DFT results

| Crystal | System | Functional | Remark | Segregation energy relative to the middle of the film (negative = favorable) [eV per Y] |
|---|---|---|---|---|
| a free-standing (001) film of 6 cation layers cut from polar orthorhombic (Pca21) ZrO2 | polar axis c, 1×2 cell, with 2 × (OH⁻ added on the positive face and H⁺ added on the negative face), doped with 2 Y for Zr and 1 O vacancy per 53 Å² cell, dopants in the outermost cation layer at the polarization's positive face | one-shot HSE06 on r²SCAN+rVV10 orbitals and geometries | the same calculation in r2SCAN+rVV10 missed its lab check; includes a lasting rearrangement of the host; the doped film is only metastable with the dopants in the middle; includes a rearrangement of a face with the dopants in the middle | -0.100 |